DFT results

* Cs2NaAlBi2 [Ibam, orthorhombic]: PBEsol-1/2 offset of the smallest direct gap above the band gap calculated with PBEsol-1/2 0.13 eV
* HgF2 [Fm-3m]: PBEsol-1/2 offset of the smallest direct gap above the band gap calculated with PBEsol-1/2 0.00 eV